Ba3La2Y2O9 (#146) by HISS+SOC (remark: doubtful: it includes the strain energy of another functional's geometry) => energy relative to the composition-weighted average of Ba3Y4O9 and Ba3La4O9 in their R3 forms -7.053 meV/atom